When a (110) film of ZnTe (about 9 Å thick) is calculated with HSE06@PBE, the calculated VBM–CBM gap is 2.5 eV.

We ran DFT-PBE on SnGe (P3m1) and found that its calculated VBM–CBM gap is 0.0 eV.